DFT results

1. Na5LiC6 [Imm2]: PBEsol volume 16.6 Å³ per atom
2. Ni2MnIn [Fm-3m], neutral Mn vacancy, 32-atom cell, from the pure elements: r²SCAN (remark: doubtful: it includes the strain energy of another functional's geometry) formation energy 1.79 eV
3. Bi2LuO4Cl [P4/mmm, No. 123], chlorine-site selenium (Se_Cl), 1 out of 4: PBE substitution energy 2.51 eV
4. GeSiN2O [Cm], Ga substituting for Si, 1 in 6: PBEsol largest spin moment on one atom 0.150 μB